First-principles data

| crystal | space group | system | method | remark | CBM depth below vacuum [eV] |
|---|---|---|---|---|---|
| CdZn3S2Se2 | Cm | (010) surface, 4.0 Å film | r2SCAN+D4 | - | 3.28 |
| zinc-blende BePo | F-43m | (110) surface, 12.3 Å film | r2SCAN | - | 3.19 |
| Cs4TeHI | I4mm | (100) surface plane, slab thickness = 11.3 Å | HSE06 | - | 1.01 |
| V2MnBr6 | C2/m | sheet, 1 layer | rVV10 | not the ground state | 4.45 |
| AlBN2 | Pc | (010) surface plane, slab thickness = 5.6 Å | HISS | - | 1.71 |
| AcTlSe2 | R-3m | (11-20) surface plane, slab thickness = 4.5 Å | HSE06 | - | 2.22 |
| CaZnSbH | R-3m | (11-20) surface plane, slab thickness = 10.8 Å | TM | - | 3.30 |
| Rb2TeBr4I2 | I4/m | (101) surface, 19.1 Å film | PBEsol | - | 4.13 |